Crystal & Symmetry & Method & Result \\
\hline
hafnium zirconium oxide Hf$_{7}$ZrO$_{4}$ & Cm, monoclinic & DFT (r2SCAN) & mean distance from Zr to its 3 nearest neighbours 2.291 Å; mean distance from Hf to its 3 nearest neighbours 2.269 Å \\
zirconium tantalum aluminum carbide ZrTaAlC & Cm, monoclinic & DFT (r2SCAN) & mean distance from Zr to its 3 nearest neighbours 2.272 Å; mean distance from Ta to its 3 nearest neighbours 2.189 Å \\